Computed values

formula	system	method	remark	mean initial-state O 1s core-level shift (CLS) of the 4 sites with 2 Ga and 1 Zn nearest neighbours, relative to the mean binding energy of all O sites [eV]	O 1s XPS binding energy shift from the all-O average (initial-state approximation, mean of the 3 sites coordinated to 3 Ga) [eV]	mean initial-state O 1s core-level shift (CLS) of the 4 sites with 1 Ga and 2 Zn nearest neighbours, relative to the mean binding energy of all O sites [eV]	mean initial-state O 1s core-level shift (CLS) of the 10 sites with 2 In and 1 Ga nearest neighbours, relative to the mean binding energy of all O sites [eV]	average O 1s binding energy of the 8 atoms bound to 2 In, 1 Ga and 1 Zn relative to that of all O atoms (initial-state approximation) [eV]	mean initial-state O 1s core-level shift (CLS) of the 3 sites with 2 In and 1 Zn nearest neighbours, relative to the mean binding energy of all O sites [eV]
amorphous form of InGaZnO4	96 O atoms, defect-free, melt-quenched sample 3	r²SCAN	not checked against measurements; a learned potential made the glass	-0.03	0.36	-0.10	-0.29	0.19	-0.23